Crystal	Symmetry	Case	Functional	Remark	Result
Al	Fm-3m, no. 225	O_i center, 108-atom host supercell	DFT (r2SCAN)	not checked against measurements	E_f(off-center O_Al) − E_f(this site), with any replaced atom at its bulk chemical potential 0.64 eV
Rh	Fm-3m, no. 225	O_i center, 108-atom host supercell	DFT (r2SCAN)	not checked against measurements	E_f(off-center O_Rh) − E_f(this site), with any replaced atom at its bulk chemical potential 0.26 eV
Ir	Fm-3m, no. 225	H_i center, 108-atom host supercell	DFT (r2SCAN)	not checked against measurements	E_f(off-center H_Ir) − E_f(this site), with any replaced atom at its bulk chemical potential 0.67 eV
Al1 Ni1	Pm-3m, no. 221	Ti_Al center, CsCl structure, 108-atom host supercell	DFT (r2SCAN)	not checked against measurements; the lone C has another site of nearly the same energy	site preference energy (by which it's more stable than Ti on Ni's site, with the chemical potentials of the host's elements equally far below the pure elements') 1.49 eV